Computed values

We ran r²SCAN+D3(BJ)-ATM+SOC on the (11-20) face of hexagonal Ba2AuCuAs2 [P-6m2, hexagonal] (t_film = 8.8 Å) and found that its valence band maximum below the vacuum level is 3.33 eV.

When an iron-for-copper substitution (Fe(Cu)) in cubic TiNiCuZn [F-43m, cubic] (site fraction 1/8) is calculated with MVS, the density of states N(E) averaged over approximately EF ± 0.4 eV is 0.652 states/eV per atom.

When a neutral niobium-site vacancy (V(Nb)) in tetragonal NbMoO4 [I-4m2, tetragonal] (30-atom cell, chemical potentials of the pure elements) is calculated with WC (remark: doubtful: it includes the strain energy of another functional's geometry), the defect formation enthalpy ΔHf is 4.57 eV.

We ran r2SCAN on a neutral phosphorus-site vacancy (V(P)) (site 4 of 6) in trigonal InGaAl4P6 [P3m1, trigonal] (48 atoms/cell) (remark: doubtful: the moment doesn't fit the electron count, so bands are partly filled on this k-mesh) and found that its net spin magnetic moment per cell is 0.778 Bohr magnetons and its max. atomic spin moment ms is 0.073 Bohr magnetons.

We ran HSE06 on tetragonal LiCaN [P42/mmc, tetragonal] and found that its calculated widest gap in the density of states around EF is 2.010 eV and its calculated HOMO-LUMO gap is 2.010 eV.

We ran HSE06 on orthorhombic Rb2SbF5 [Cmcm, orthorhombic] and found that its calculated bandgap is 6.05 eV.

When a silicon-for-indium substitution (Si(In)) in orthorhombic MgInGaO4 [Imma, orthorhombic] (site fraction 1/4) is calculated with HSE06 (remark: doubtful: it includes the strain energy of another functional's geometry), the substitutional energy is -0.95 eV.

When a neutral Al-on-As antisite (site 3 of 6) in In4Al3PAs6 [R3m] (42-atom cell, from the pure elements) is calculated with LDA (remark: doubtful: it includes the strain energy of another functional's geometry), the defect formation enthalpy ΔHf is 2.46 eV.